DFT results

monoclinic HfO$_{2}$, W$_{\mathrm{i}}$ defect, net magnetization 1 μB (q = +3), 0 μB (q = +2) | HSE06 + one-dimensional multiphonon theory (remark: other routes probably dominate; such values missed their lab check badly, and real capture can be far faster) | direct multiphonon capture cross-section at 300 K (electron capture at charge +3): 3.9e-21 cm² | direct multiphonon capture cross-section at 150 K (electron capture at charge +3): 6e-22 cm² | direct multiphonon capture cross-section at 450 K (electron capture at charge +3): 3.7e-20 cm² | direct multiphonon capture coefficient at 300 K (electron capture at charge +3): 3.6e-14 cm³/s | activation energy of the capture cross-section near 300 K (electron capture at charge +3): 0.12 eV
α-quartz SiO2 (space group P3221), C on Si's site next to Ge on Si's site, net spin 1 μB at charge +1 and 0 μB at charge 0 | HISS + one-dimensional multiphonon theory with HSE06 coupling (remark: one vibration describes it poorly; the carrier changes its orbital on the way; from an extrapolated curve; such values missed their lab check badly, and real capture can be far faster) | direct multiphonon capture cross-section at 300 K (hole capture at charge 0): 3.4e-20 cm²
β-Si$_{3}$N$_{4}$, C$_{\mathrm{Si}}$ defect, net magnetization 1 μB (q = -1), 0 μB (q = -2) | HISS + one-dimensional multiphonon theory with HSE06 coupling (remark: one charge is never the lowest (negative U); from an extrapolated curve; other routes probably dominate; such values missed their lab check badly, and real capture can be far faster) | direct multiphonon capture cross-section at 300 K (hole capture at charge -2): 4.9e-20 cm²
wurtzite GaN (space group P63mc), S on N's site next to a vacancy of N, net spin 0 μB at charge +2 and 1 μB at charge +1 | r²SCAN + one-dimensional multiphonon theory with HSE06 coupling (remark: the pair isn't bound at some charges; other routes probably dominate; such values missed their lab check badly, and real capture can be far faster) | direct multiphonon capture cross-section at 300 K (hole capture at charge +1): 2.4e-21 cm²
β-Ga$_{2}$O$_{3}$ (space group C2/m, No. 12), P$_{\mathrm{O}}$ defect, 3-fold Ga-coordinated O site, mean distance 1.91 Å, total magnetic moment 0 μB for q = +3 and 1 μB for q = +2, metastable configuration for q = +3 | HSE06 + one-dimensional multiphonon theory (remark: it has rearranged away from the named sites; one charge is never the lowest (negative U); from an extrapolated curve; such values missed their lab check badly, and real capture can be far faster) | direct multiphonon capture cross-section at 300 K (electron capture at charge +3): 1.3e-14 cm² | direct multiphonon capture cross-section at 150 K (electron capture at charge +3): 9.6e-15 cm² | direct multiphonon capture cross-section at 450 K (electron capture at charge +3): 2e-14 cm² | direct multiphonon capture coefficient at 300 K (electron capture at charge +3): 3e-07 cm³/s | activation energy of the capture cross-section near 300 K (electron capture at charge +3): 0.03 eV
4H-SiC (space group P63mc), Sc on Si's site next to a vacancy of C, on the hexagonal site of C and the quasi-cubic site of Si, net spin 0 μB at charge -1 and 1 μB at charge -2 | r²SCAN + one-dimensional multiphonon theory with HSE06 coupling (remark: the spin is unsure; a lower electronic state was found; such values missed their lab check badly, and real capture can be far faster) | direct multiphonon capture cross-section at 300 K (electron capture at charge -1): 2.8e-18 cm²
Si-I, In$_{\mathrm{Si}}$-In$_{\mathrm{Si}}$ complex, net magnetization 0 μB (q = 0), 1 μB (q = -1) | DD-r²SCAN + one-dimensional multiphonon theory with HSE06 coupling (remark: from an extrapolated curve; such values missed their lab check badly, and real capture can be far faster) | direct multiphonon capture cross-section at 300 K (electron capture at charge 0): 2.5e-17 cm²
c-BN, B$_{\mathrm{i}}$ defect, net magnetization 0 μB (q = +3), 1 μB (q = +2) | r²SCAN + one-dimensional multiphonon theory with HSE06 coupling (remark: one charge is never the lowest (negative U); one vibration describes it poorly; from an extrapolated curve; near or past the s-wave limit, so it only shows fast capture; such values missed their lab check badly, and real capture can be far faster) | direct multiphonon capture cross-section at 300 K (electron capture at charge +3): 5.4e-13 cm²
wurtzite ZnO, Cu$_{\mathrm{Zn}}$-V$_{\mathrm{Zn}}$ complex, net magnetization 4 μB (q = +1), 3 μB (q = 0) | DD-r²SCAN + one-dimensional multiphonon theory with HSE06 coupling (remark: the spin is unsure; a lower electronic state was found; the carrier changes its orbital on the way; from an extrapolated curve; other routes probably dominate; such values missed their lab check badly, and real capture can be far faster) | direct multiphonon capture cross-section at 300 K (electron capture at charge +1): 2.9e-22 cm²
rutile TiO$_{2}$, Ru$_{\mathrm{Ti}}$ defect, net magnetization 3 μB (q = +1), 2 μB (q = 0), metastable geometry for q = +1 | r²SCAN + one-dimensional multiphonon theory with HSE06 coupling (remark: the carrier changes its orbital on the way; depends on the cell's size; from an extrapolated curve; other routes probably dominate; depends on where the coupling is taken; such values missed their lab check badly, and real capture can be far faster) | direct multiphonon capture cross-section at 300 K (electron capture at charge +1): 2e-17 cm²
Hf1 O4 Zr1 (space group Pc, No. 7), N$_{\mathrm{O}}$ defect, 2Hf+2Zr-coordinated O site (mean 2.19 Å), net spin polarization 0 μB in the +5 charge state and 1 μB in the +4 charge state, +5 state taken in its metastable configuration | DD-r²SCAN + one-dimensional multiphonon theory with HSE06 coupling (remark: it has rearranged away from the named sites; a lower electronic state was found; one charge is never the lowest (negative U); an unsure charge correction; a lower structure may be missing; the host also self-traps holes; the repulsion is overstated; such values missed their lab check badly, and real capture can be far faster) | direct multiphonon capture cross-section at 300 K (hole capture at charge +4): 2.7e-22 cm²